Within ωB97X-D3(BJ), gaseous Y(NMe2)3 (name: tris(dimethylamido)yttrium) is found to have an Y Hirshfeld charge of 0.81 e and a Hirshfeld fragment charge of each dimethylamide ligand of -0.27 e.